DFT results

* La2GdO3 (P-3m1): r2SCAN energy of formation -3.04 eV/atom
* NbHf4C2N3 (C2/m), neutral nitrogen vacancy (V(N)) (next to 4 Hf and 2 Nb), periodic cell with 30 atoms: HLE17 density of states within about 0.4 eV of the Fermi level 0.333 states/eV per atom